Calculations on an O atom (neighbours Zn at 2.00 Å (which has 4 O), Zn at 2.15 Å (3 O), In at 2.15 Å (5 O), In at 2.25 Å (5 O); 2.05 Å from the defect) at an O vacancy holding one H (charge -1; as H on metal; the missing O was bonded to 2 In and 1 Zn; nearest metals In at 2.0 Å, In at 2.1 Å, Zn at 2.7 Å, Zn at 3.5 Å and In at 3.6 Å) in a-InGaZnO₄ at a low density of 5.53 g/cm³ with HSE06 on r2SCAN geometries (remark: such values missed their lab check; a learned potential made the glass; it may ionize in a larger cell; metals trap two of the electrons, and in HSE06 such forms are almost never as stable as charge +1) yield a quadrupole coupling C_Q of ¹⁷O of -3.31 MHz and a field-gradient asymmetry η of 0.28.

Calculations on an isolated pair of neutral Rb and Sb atoms (lowest electronic state found, classical scattering by the repulsive part of the potential, by centre-of-mass energy) with scalar-relativistic r2SCAN (remark: not checked against measurements) yield a momentum-transfer cross section (at 100 eV) of 5.47 Å², a momentum-transfer cross section (at 300 eV) of 3.34 Å², a momentum-transfer cross section (at 1000 eV) of 1.83 Å² and a momentum-transfer cross section (at 3000 eV) of 0.961 Å².

Calculations on the reaction ZrH3* + F* + H2(g) → ZrH4* + HF(g) at a top Zr atom (originally bonded to 6 F) on (100)-oriented β-ZrF₄ surface (surface unit cell of 1.54 nm²) with HSE06-D3(BJ)//r2SCAN+rVV10 (remark: not checked against measurements) yield a reaction energy of the ligand's uptake of 2.00 eV.

With DFT-r2SCAN, we obtain for an O atom (neighbours Ga at 1.81 Å (which has 4 O), In at 2.01 Å (4 O), Zn at 2.02 Å (4 O); 1.88 Å from the defect) at an O vacancy (charge +2; the missing O was bonded to 2 In, 1 Ga and 1 Zn; nearest metals Ga at 2.1 Å, Zn at 2.4 Å, In at 2.4 Å, In at 2.6 Å and Ga at 3.2 Å) in In-Ga-Zn oxide (amorphous, 2:1:2 metal atomic ratio) (remark: not checked against measurements; a learned potential made the glass; without the cell's charged background, about 0.2 eV higher per unit of positive charge; with the core hole its sign may differ) an initial-state O 1s binding-energy shift (relative to its element's mean in the defect-free film) of 0.71 eV and an initial-state O 1s binding-energy shift (relative to the same atom without the defect) of 0.68 eV.

Calculations on the gas-phase ion-pair formation e⁻ + CH2Cl2 → CH2Cl⁺ + Cl⁻ + e⁻ with B2GP-PLYP-D3(BJ)//ωB97X-D3(BJ) (remark: not checked against measurements) yield a thermochemical threshold energy at 0 K of 8.45 eV.

With r2SCAN+rVV10, we obtain for the surface formed by adsorbing HBr on bare AlN(101̄0) at an areal density of 6.5 nm⁻² (surface unit cell of 0.93 nm²) (remark: from a provisional projection) a mean ICOHP of the intact back bonds to N before the modification (surface Al bonded to 1 Br of the added atoms) of -6.41 eV and a mean ICOHP of the intact back bonds to N after the modification (surface Al bonded to 1 Br of the added atoms) of -5.31 eV.

Calculations on gaseous InF(C2H5)2 with ωB97M-V//r2SCAN+rVV10 (remark: only r2SCAN+rVV10 has a lab check's verdict) yield a dimerisation energy (per dimer, negative if bound) of -2.07 eV.

With r2SCAN on r2SCAN+rVV10 geometries, we obtain for an N atom (bonded to 2 H and C, and to Zn of the surface; donating 2 H bonds to O) of intact adsorbed aniline on hydroxylated w-ZnO(0001) with a bridging OH coverage of 5.6 nm⁻² (adsorbed at an areal density of 0.92/nm²) (remark: the slab has an unscreened polarization field; a bond of the surface opens) a Bader charge of N (ground state) of -1.37 e, a Bader charge of N (with the core hole, counting its charge) of -1.33 e and an adsorbate's gain of Bader electrons with the core hole (which overstates the charge transfer) of 0.23.

Calculations on hydrogen loss from adsorbed SiH₂ (SiH₂* → SiH* + H*) on the Si/Ti-terminated C54-TiSi₂(131) slab with bulk axes a < b < c with harmonic transition-state theory on r2SCAN+rVV10//rev-vdW-DF2 (remark: the same calculation in rev-vdW-DF2 missed its lab check on barriers) yield a log10 of the forward rate constant in s⁻¹ (200 °C) of 10.1, a log10 of the forward rate constant in s⁻¹ (300 °C) of 10.7, a log10 of the forward rate constant in s⁻¹ (400 °C) of 11.1 and a log10 of the backward rate constant in s⁻¹ (300 °C, per site at unit coverages) of 11.4.

Calculations on C on Al's site next to Zr on Al's site in alpha-Al2O3 in R-3c (charge +2, C3 symmetry) with HSE06 at r2SCAN's lattice yield a mean distance from C to 3 O neighbours (for the defect's C) of 1.291 Å.

Calculations on CCHO adsorbed on Mo(321) with rev-vdW-DF2 (remark: this method missed its lab check) yield a formation energy (against CH4(g), H2O(g) and H2(g)) of 0.77 eV.

Calculations on an In atom (bonded to 5 O; 3.86 Å from the defect) at an O vacancy holding two H (charge +2; as one H on metal and a hydroxyl; the missing O was bonded to 3 In; nearest metals In at 2.1 Å, In at 2.5 Å, Zn at 2.8 Å, In at 2.9 Å and Zn at 3.4 Å) in In-Ga-Zn oxide (amorphous, 4:2:3 metal atomic ratio) with HSE06 on r2SCAN geometries (remark: such values missed their lab check, which had only other elements; a learned potential made the glass) yield a quadrupole coupling C_Q of ¹¹⁵In of 172 MHz.